First-principles data

A surface Ir atom (bonded to 9 Ir, and to C of the adsorbate; 0.1 Å above the adsorbate-free surface's top heavy atom; one of 2 alike) beside the adsorbed product of the step Ru(EtCp)2 → C14H17Ru* + H* (Ru(EtCp)2 dissociates at a C-H bond of an ethyl's CH3) on bare Ir(111) (coverage 0.98 per nm²) was studied in r2SCAN ΔSCF on r2SCAN+rVV10 geometries (remark: its lab check passed, but had no case like this; the product may have lower forms), where its Ir 4f7/2 core-level binding energy (CLBE, Fermi-level reference, aligned to one measured peak) equals 60.46 eV, its ΔBE(Ir 4f7/2) vs. the substrate peak equals -0.35 eV, its Ir 4f7/2 CLS in the initial-state approximation, relative to the substrate peak equals -0.45 eV and its Ir 4f7/2 final-state shift vs. the substrate line equals 0.10 eV.